1. wurtzite AlN (P63mc), Hf on Al's site next to a vacancy of N, net spin 2 μB at charge 0 and 1 μB at charge -1: HISS (remark: such values missed their lab check) Franck–Condon shift d$_{FC}$ in charge state 0, from the geometry of charge state -1 0.75 eV, Huang–Rhys factor in charge state 0, starting from the geometry of charge state -1 12, energy of the effective phonon mode at charge 0, 1D configuration coordinate for the 0/-1 transition 53 meV, Franck–Condon shift d$_{FC}$ in charge state -1, from the geometry of charge state 0 0.73 eV, Huang–Rhys factor in charge state -1, starting from the geometry of charge state 0 12, energy of the effective phonon mode at charge -1, 1D configuration coordinate for the 0/-1 transition 53 meV